Simulation summary

Al3B4P5As2 (Imm2), -0.75% biaxial strain in the (010) plane by GGA-PBEsol => strain energy 1.493 meV/atom, direction-averaged in-plane stress σip (positive for tension) -2.050 GPa
Ba3 Cu6 Ge2 Si1 (C2/m, No. 12), biaxial ε∥ = +2.25%, (001) plane by HSE12 (remark: doubtful) => strain energy 9.922 meV/atom
Pb4 Se5 Sn1 (R3̄m, No. 166), +2.4% [11̄00] uniaxial strain, lateral dimensions fixed by GGA-PBEsol => strain energy 4.167 meV/atom, stress along the uniaxial loading direction (positive for tension) 2.012 GPa
ordered Zr₀.₂₅Ti₀.₇₅O₂ (Pm, No. 6), +1.2% uniaxial strain parallel to [010] by rigid-ion Morse (force field) => strain energy 1.582 meV/atom, stress along the uniaxial loading direction (positive for tension) 3.512 GPa
Mg1 O10 P2 V2 (C2/m, No. 12), +1% uniaxial strain parallel to [010] by PET-OMat-S (machine-learned potential) => strain energy 0.931 meV/atom, stress along the uniaxial loading direction (positive for tension) 2.385 GPa
1T-PdSe₂ (P3̄m1, No. 164), +2.4% [0001] uniaxial strain, lateral dimensions fixed by MACE-MPA-0 (machine-learned potential) => strain energy 1.441 meV/atom, stress along the uniaxial loading direction (positive for tension) 0.804 GPa
As1 Cu1 Hf1 Si1 (P4/nmm, No. 129), +0.75% shear deformation between [001] and [100] by PET-OMAD-S (machine-learned potential) => strain energy 0.166 meV/atom, shear stress τ 0.483 GPa
D019 Ti₃Sn, +2% (0001) biaxial strain, out-of-plane dimension fixed by r²SCAN => strain energy 11.44 meV/atom, direction-averaged in-plane stress σip (positive for tension) 5.378 GPa